With r2SCAN, we obtain for CrAl$_4$Si$_2$ in Cmcm, no. 63 a calculated density of 3.49 g/cm^3, an energy above the convex hull of competing phases of 187 meV/atom, a cohesive energy (E$_{coh}$) of 3.81 eV/atom and an electronic DOS g(E$_F$) of 0.44 per eV per atom.
Calculations on Li$_6$PdH$_8$ in Fm$\bar{3}$m, no. 225 with r2SCAN yield a mean atomic volume of 8.7 A^3/atom.
With Meep, on r²SCAN with the gap of HSE06, we obtain for Lu3BiIn4Te6Se2 in R-3m an extinction ratio of the wire-grid polariser at a wavelength of 365 nm of 41.2 dB and a transmittance of the wire-grid polariser at a wavelength of 365 nm of 61 %.
Calculations on Mg4HgZn3Te8 in P-4 with r²SCAN+rVV10 yield a calculated density of 4.99 g/cm^3, an energy above the convex hull of competing phases of 17 meV/atom and a cohesive energy (E$_{coh}$) of 2.79 eV/atom.
Calculations on BaAlGe in P$\bar{6}$m2, no. 187 with r²SCAN+rVV10 yield a mean atomic volume of 28.1 A^3/atom.
With r2SCAN, we obtain for Pt$_3$P$_3$S$_3$Cl(100) surface in Cc, no. 9 a γ$_{surf}$ of 0.04 J/m².
Calculations on calcium dioxide (CaO$_2$) in I4/mmm, no. 139 with r²SCANh (remark: without LO-TO splitting) yield an ω$_{max}$(Γ) of 954 1/cm.
With r²SCAN+U, we obtain for LaPrGd2Cu2TiO10 in P21 a calculated density of 7.23 g/cm^3.
Calculations on the (201) surface of Cs2TeSe2 in Cmc21 with r²SCAN+rVV10 yield a γ$_{surf}$ of 0.33 J/m².
Calculations on C in Fd-3m with r2SCAN yield a compression modulus of 451 GPa. Experiment gives it a bulk modulus of 442 GPa (cubic, 298 K).
With DD-RSH-CAM with spin-orbit coupling, we obtain for CsKSb in Pnma a computed VBM–CBM gap of 1.04 eV.
With HSE06, we obtain for RbInS2 in C2/c a computed direct band gap of 3.28 eV.
With r2SCAN, we obtain for SrHoNiH5 in P213 (remark: 4f moments left out) a total magnetic moment per atom of 0.00 μ_B/atom.
Calculations on CaCu4Si3 in P4/mmm with r2SCAN yield a calculated density of 5.20 g/cm^3, an energy above the convex hull of competing phases of 60 meV/atom, a cohesive energy (E$_{coh}$) of 4.21 eV/atom and an electronic DOS g(E$_F$) of 0.33 per eV per atom.
Calculations on ZnGeClF$_3$ in P2$_1$3, no. 198 with HSE06 yield a computed VBM–CBM gap of 5.54 eV.
With HSE06 (with r²SCAN's spin-orbit coupling added), we obtain for Tc$_3$GaAl$_2$Si$_3$ in Pmmn, no. 59 (gap: HSE06, wavelength: 1550, thickness: 500) a computed SOC-corrected band gap of 1.29 eV and a computed difference between the minimum direct and fundamental band gaps including spin–orbit coupling of 0.18 eV.
Calculations on AsTe$_2$ in P$\bar{3}$m1, no. 164 with r²SCAN+rVV10 yield a calculated density of 6.30 g/cm^3 and a cohesive energy (E$_{coh}$) of 2.67 eV/atom.
With r²SCAN+DMFT at 600 K with no U on the anions, we obtain for PbVO$_3$ in P4mm, no. 99 (double counting: following, bands: r2scan, kelvin: 600, wavelength: 633) a DMFT reflectance at 633 nm of 17 %, a DMFT absorption coefficient at 633 nm of 3.1 per μm, a threshold energy hν for an absorption coefficient of 5 per μm (insulator, DMFT) of 1.7 eV and a DMFT-calculated solar absorptivity of the insulator at a film thickness of 200 nm of 39 %.
With Meep, on r²SCAN+rVV10, we obtain for Ba6IrO2 in C2/c an extinction ratio of the wire-grid polariser at a wavelength of 193 nm of 6.2 dB and a transmittance of the wire-grid polariser at a wavelength of 193 nm of 24 %.
Calculations on Na$_4$AgAu in P4/mcc, no. 124 (spin-orbit: if heavy) with the Boltzmann equation for a metal (on r²SCAN's electron-phonon coupling, with PBEsol's spin-orbit correction) yield a r2SCAN electron-phonon resistivity at 300 K, SOC-corrected where applicable of 5.79 μΩ cm, a ρ$_{ph}$(300 K) along the best-conducting direction (r2SCAN, SOC-corrected where applicable) of 2.75 μΩ cm, a maximum-to-minimum directional resistivity ratio from r2SCAN with any spin-orbit coupling correction of 4.70, a conduction-electron mean free path at 300 K calculated with r2SCAN plus any correction for spin-orbit interaction of 26.5 nm and a Drude relaxation time at 300 K of 26.6 fs.
Calculations on Cu2Ag6Zn3Si2 in P4/mmm with r2SCAN yield a mean atomic volume of 15.3 A^3/atom.
Calculations on Sc$_4$O$_5$ in I4/m, no. 87 with r2SCAN yield a total magnetic moment per atom of 0.00 μ_B/atom.
With r2SCAN, we obtain for δ-lanthanum metaborate a calculated density of 4.88 g/cm^3, an energy above the convex hull of competing phases of 2 meV/atom and a cohesive energy (E$_{coh}$) of 6.94 eV/atom. Measurements on LaB3O6 (C2/c) find a density of 4.219 g/cm³ (single crystal, calculated from X-ray cell).
With r²SCAN+rVV10, we obtain for TaNbSiTe$_4$ in P2$_1$/c, no. 14 (temperature: 300) a c-axis lattice thermal conductivity at 300 K from the Boltzmann transport equation with r2SCAN of 17.54 W/m-K.
Calculations on CaHf$_2$N$_3$ in C2/m, no. 12 with r2SCAN yield a G of 166 GPa and a Young's modulus of elasticity of 396 GPa.
With r²SCAN+rVV10, we obtain for rhombohedral K$_2$Sn$_2$O$_3$ a calculated density of 4.16 g/cm^3, an energy above the convex hull of competing phases of 8 meV/atom and a cohesive energy (E$_{coh}$) of 4.10 eV/atom. When it is measured, the density is 3.98 g/cm³ (rhombohedral).
With HSE06, we obtain for Li$_8$Cu$_8$B$_9$C$_{30}$N$_9$I$_{16}$ in P2, no. 3 a computed direct band gap of 0.92 eV and a computed SOC-corrected band gap of 0.92 eV.
Calculations on HfNbO₆Sr₂ in C2/m with r2SCAN yield a calculated density of 6.72 g/cm^3, a cohesive energy (E$_{coh}$) of 6.67 eV/atom and an electronic DOS g(E$_F$) of 0.271 per eV per atom.
With r²SCAN with independent particles and HSE06's gap, we obtain for CuSbTeSe in P3m1, no. 156 a spread in the absorption edge across light polarizations of 0.03 eV, an ε$_∞$ (IPA) of 23.24, a theoretical maximum solar cell efficiency for a film 30 nm thick of 22.3 % and an α at λ = 589 nm of 75.70 per μm.
With r²SCAN+rVV10, we obtain for HgCdS$_2$ in P$\bar{4}$m2, no. 115 a calculated density of 6.20 g/cm^3, an energy above the convex hull of competing phases of 26 meV/atom and a cohesive energy (E$_{coh}$) of 2.53 eV/atom.
With r2SCAN, we obtain for Re$_2$MnCuSi$_5$ in Imm2, no. 44 a calculated density of 9.49 g/cm^3, an energy above the convex hull of competing phases of 68 meV/atom and a cohesive energy (E$_{coh}$) of 5.34 eV/atom.
With r2SCAN, we obtain for D03 Fe$_3$Co in Fm$\bar{3}$m, no. 225 a formation energy of -0.12 eV/atom.